Calculated properties

formula; system; functional; result
WCl₅ + GeH₃Cl abstraction channel of the gas-phase WCl₆ + GeH₃ reaction; -; ωB97X-D3(BJ); "r(W–Cl) of the reacting bond in the first reactant 2.27 Å; MBO(W–Cl) for the reacting bond in the first reactant 1.17; atomic charge of W in the first reactant from Hirshfeld population analysis 0.57 e"
reactant adduct in the vapor-phase ligand-exchange step WH₃Cl₃ + AlH₃ → WH₄Cl₂ + AlH₂Cl; singlet; ωB97X-D3(BJ); "d(W–Cl) for the bond broken by the reaction 2.29 Å; Mayer bond index of the W-Cl bond that the reaction cleaves 1.12; d(Al–H) for the bond broken by the reaction 1.73 Å; Mayer bond index of the Al-H bond that the reaction cleaves 0.39; W–H separation for the bond created by the reaction 1.81 Å; W-H MBO (bond formed on reaction) 0.53"
product complex (PC) for the ligand exchange WH₃(O)Cl(g) + SiH₄(g) → WH₄(O)(g) + SiH₃Cl(g); singlet; ωB97X-V; "d(W–Cl) for the bond broken by the reaction 4.33 Å; Mayer bond index of the W-Cl bond that the reaction cleaves 0.03; d(Si–H) for the bond broken by the reaction 1.94 Å; Mayer bond index of the Si-H bond that the reaction cleaves 0.28; W–H separation for the bond created by the reaction 1.76 Å; W-H MBO (bond formed on reaction) 0.65"
the transition state of the gas-phase protolysis WO(CH3O)3Cl + CH3OH → WO(CH3O)4 + HCl; singlet path; ωB97X-D3(BJ); "W-Cl distance (breaking bond) 3.16 Å; MBO of the breaking W–Cl bond 0.25; H-O distance (breaking bond) 1.44 Å; MBO of the breaking H–O bond 0.20; forming W–O bond length 2.00 Å; Mayer bond order between the bond-forming W and O atoms 0.73"
TS of the ligand exchange WH(O)Cl₃(g) + AlH₃(g) → WH₂(O)Cl₂(g) + AlH₂Cl(g); singlet path; ωB97X-V; "W-Cl distance (breaking bond) 2.30 Å; MBO of the breaking W–Cl bond 1.03; Al-H distance (breaking bond) 1.59 Å; MBO of the breaking Al–H bond 0.93; forming W–H bond length 3.66 Å; Mayer bond order between the bond-forming W and H atoms 0.03"
the gas-phase ligand exchange WO2(C2H5)Cl + Zn(C2H5)2 → WO2(C2H5)2 + Zn(C2H5)Cl; -; ωB97X-D3(BJ); "r(W–Cl) of the reacting bond in the first reactant 2.27 Å; MBO(W–Cl) for the reacting bond in the first reactant 1.07; atomic charge of W in the first reactant from Hirshfeld population analysis 0.78 e; length of the zinc–carbon bond that reacts in the second reactant 1.96 Å; second-reactant Mayer bond order for the Zn–C bond that undergoes reaction 0.97; Hirshfeld partial charge on the Zn atom of the second reactant 0.48 e"
transition state of the gas-phase protolysis WO2Cl2 + CH3CH(CH3)OH → WO2(CH3CH(CH3)O)Cl + HCl; singlet path; ωB97X-D3(BJ); "W-Cl distance (breaking bond) 2.76 Å; MBO of the breaking W–Cl bond 0.38; H-O distance (breaking bond) 1.32 Å; MBO of the breaking H–O bond 0.28; forming W–O bond length 1.97 Å; Mayer bond order between the bond-forming W and O atoms 0.77"